{"compound": "KxAg1−xTaO3 (x = 0.5)–lanthanum gallate heterointerface grown on SrTiO3(001)", "method": "a dielectric-dependent hybrid + spin-orbit coupling", "remark": "this method failed a lab check: barrier for electrons", "electron barrier from the first layer into the second [eV]": 1.919}
{"compound": "germanium–In0.5Al0.1875Ga0.3125P heterointerface grown on Ge(110)", "method": "HSE06 + spin-orbit coupling", "remark": "this method failed a lab check: barrier for electrons", "electron barrier from the first layer into the second [eV]": 0.306}
{"compound": "Si0.21875Ge0.78125/Ge on Si0.0625Ge0.9375(001)", "method": "HSE06 + spin-orbit coupling", "electron barrier from the first layer into the second [eV]": 0.028, "hole barrier from the first layer into the second [eV]": -0.163, "computed first layer's gap [eV]": 0.846, "computed second layer's gap [eV]": 0.712}
{"compound": "gallium nitride–In0.0625Al0.5Ga0.4375N heterointerface grown on GaN(0001)", "method": "HSE06 + spin-orbit coupling", "electron barrier from the first layer into the second [eV]": 0.356, "computed first layer's gap [eV]": 3.223, "computed second layer's gap [eV]": 3.799}
{"compound": "GaAs/Al0.8125Ga0.1875As0.625P0.375 on GaAs(001)", "method": "HSE06 + spin-orbit coupling", "electron barrier from the first layer into the second [eV]": 0.016, "hole barrier from the first layer into the second [eV]": 0.601, "computed first layer's gap [eV]": 1.304, "computed second layer's gap [eV]": 1.922}
{"compound": "calcium hafnate–LaGaxSc1−xO3 (x = 0.25) heterointerface grown on CaHfO3(001)", "method": "a dielectric-dependent hybrid + spin-orbit coupling", "remark": "this method failed a lab check: barrier for electrons", "electron barrier from the first layer into the second [eV]": 0.137}
{"compound": "In0.5Al0.5As0.4375Sb0.5625–gallium antimonide heterointerface grown on AlP0.125Sb0.875(001)", "method": "HSE06 + spin-orbit coupling", "electron barrier from the first layer into the second [eV]": 0.040, "hole barrier from the first layer into the second [eV]": -0.439, "computed first layer's gap [eV]": 1.010, "computed second layer's gap [eV]": 0.612}
{"compound": "AlxGa1−xP (x = 0.5)–GaAs1−xPx (x = 0.5) heterointerface grown on Al0.5Ga0.5P(001)", "method": "HSE06 + spin-orbit coupling", "electron barrier from the first layer into the second [eV]": 0.293, "hole barrier from the first layer into the second [eV]": -0.683, "computed first layer's gap [eV]": 2.233, "computed second layer's gap [eV]": 1.844}
{"compound": "GaSb/In0.6875Al0.3125As on GaSb(001)", "method": "HSE06 + spin-orbit coupling", "electron barrier from the first layer into the second [eV]": -0.494, "hole barrier from the first layer into the second [eV]": 0.609, "computed first layer's gap [eV]": 0.589, "computed second layer's gap [eV]": 0.704}
{"compound": "InP1−xSbx (x = 0.5)–gallium antimonide heterointerface grown on GaSb(001)", "method": "HSE06 + spin-orbit coupling", "electron barrier from the first layer into the second [eV]": 0.376, "hole barrier from the first layer into the second [eV]": -0.271, "computed first layer's gap [eV]": 0.483, "computed second layer's gap [eV]": 0.589}
{"compound": "InxAl1−xP (x = 0.5)–aluminum arsenide heterointerface grown on GaAs(001)", "method": "HSE06 + spin-orbit coupling", "electron barrier from the first layer into the second [eV]": -0.011, "hole barrier from the first layer into the second [eV]": -0.217, "computed first layer's gap [eV]": 2.199, "computed second layer's gap [eV]": 1.971}
{"compound": "LaSc0.5In0.5O3/Ba0.5Pb0.5ZrO3 on LaSc0.5In0.5O3(001)", "method": "a dielectric-dependent hybrid + spin-orbit coupling", "remark": "this method failed a lab check: barrier for electrons", "electron barrier from the first layer into the second [eV]": -1.631}